Computed values

Crystal; Symmetry; Functional; Density ρ [g/cm^3]; Mean nearest-neighbour distance [Å]; Unit cell dimension a [Å]; Cell parameter along the b axis [Å]; c-axis length [Å]; Cell angle beta (conventional cell) [°]
Cd3SbBrCl2; Pm; HSE06 hybrid DFT; 4.032; 2.649; 7.374; 4.654; 7.389; 97.89